Calculated properties

We ran HSE on a neutral Al-on-Mn antisite defect in LaMn4Al8 in I4/mmm (26-atom cell, chemical potentials of the pure elements) (remark: not the ground state; doubtful: it includes the strain energy of another functional's geometry) and found that its formation energy is 0.11 eV.
When TmMn2Ge2 in I4/mmm is calculated with LDA (VWN) (remark: doubtful), the net magnetic moment is 0.48 μB/atom.
When Mn2Hf3S8 in C2/m is calculated with PET-OMat-S (machine-learned potential), the formation energy is -1.24 eV/atom.
When a neutral H interstitial in La5Ga2Sn in I4/mcm (32-atom cell, from the pure elements) is calculated with r²SCAN, the formation energy is -0.84 eV.
We ran HISS+SOC on a (100) film of Pb2SnS3 (about 8 Å thick ({110} on the underlying cubic axes), with Cd for the outermost Pb) and found that its ionization energy is 5.52 eV.
We ran rev-vdW-DF2 on a nanosheet of MnCoS2 in P-4m2 (3-layer) and found that its work function is 5.09 eV.
When HfTiInN in P-3m1 is calculated with HSE (remark: doubtful: it includes the strain energy of another functional's geometry), the formation energy is -1.10 eV/atom.
When CoNi3Cu3 in R3m is calculated with EAM (force field), the elastic constant C44 is 57.07 GPa, the Poisson's ratio (Hill average) is 0.301, the longitudinal speed of sound in a polycrystal is 5.183 km/s, the transverse speed of sound in a polycrystal is 2.767 km/s and the elastic Debye temperature is 409.8 K.
When the (001) surface plane of AlP in P4_2/mnm (thickness t = 15.6 Å) is calculated with r²SCAN, the surface energy is 0.95 J/m2.
When Al substituting for Ni (site 6 of 8) in MnFe3Co4Ni8 in Pmm2 (12.5% Al) is calculated with DFT-LDA, the density of states within about 0.4 eV of the Fermi level is 1.132 states/eV per atom, the spin polarisation near the Fermi level is -16.58 %, the net spin moment of the cell is 19.35 μB and the largest spin moment on one atom is 2.912 μB.
We ran r²SCAN on the (100) surface plane of V3Ru5 in Pbam (thickness t = 5.2 Å) and found that its surface energy is 3.14 J/m2.
We ran r²SCAN on Hf substituting for Ta (site 2 of 2) in SrTa4O11 in P6322 (1 in 8) and found that its substitution energy is 1.03 eV.
We ran DFT-LDA on a neutral Zn monovacancy in Mg6ZnAl in P-6m2 (48-atom cell, chemical potentials of the pure elements) and found that its formation energy is 0.86 eV.
When FeRh2Al8 in Immm is calculated with HSE (remark: not the ground state), the calculated band gap is 0.00 eV.
When a neutral O vacancy (site 4 of 4) in TiHf2NbO8 in P1 (36-atom cell, from the pure elements) is calculated with MACE-MPA-0 (machine-learned potential), the formation energy is 5.96 eV.
We ran r²SCAN on the (110) surface plane of SiS2 in Pna2_1 (thickness t = 13.9 Å) and found that its electron affinity is 5.08 eV.
When the (001) surface plane of SrGeSe3 in C2/m (thickness t = 4.7 Å) is calculated with HSE (remark: doubtful: it includes the strain energy of another functional's geometry), the surface energy is 0.10 J/m2.
When a neutral La interstitial in La2PdAs2 in P6_3/mmc (30-atom cell, chemical potentials of the pure elements) is calculated with MACE-MPA-0 (machine-learned potential), the formation energy is 1.89 eV.
We ran HSE12s on Mo substituting for W in WIrO6 in Fm-3m (1 in 4) (remark: doubtful: the cells may be in different spin or electronic states, so their differences needn't come from the stated change) and found that its density of states within about 0.4 eV of the Fermi level is 0.209 states/eV per atom.
We ran SevenNet-0+D3(BJ) (machine-learned potential) on Bi2OSF2 in Pmc2_1 and found that its bulk modulus is 40 GPa.
We ran GGA-PBEsol on the (110) surface plane of Ni4AgAl5 in P4/mmm (thickness t = 6.1 Å) and found that its density of states within about 0.2 eV of the Fermi level is 0.469 states/eV per atom.
When ThIrSi3 in I4mm is calculated with PET-OMat-S (machine-learned potential), the volume is 17.8 Å³/atom.
When substitutional P on the S site (next to 4 Cd) in Cd3ZnS2Te2 in Pm (on 1 of 8 sublattice sites) is calculated with r²SCAN, the lattice constant a is 6.138 Å, the lattice constant b is 4.293 Å, the lattice constant c is 8.601 Å, the mean distance from the doped site to its 4 nearest neighbours is 2.494 Å and the change in volume per atom is -0.045 %.
When a neutral Pd monovacancy (site 3 of 4) in Nb2VPd9 in P4/mmm (24-atom cell, chemical potentials of the pure elements) is calculated with GGA-PBEsol (remark: doubtful), the formation energy is 2.35 eV.